Calculated properties

r2SCAN run on cubic MgYIr4 [F-43m] finished: cell volume per atom = 17.2 Å^3/atom